DFT results

Pb3Ti2SnO9 (space group Pm) by DFT (PBEsol) (remark: doubtful) → m_e* 3.35 m₀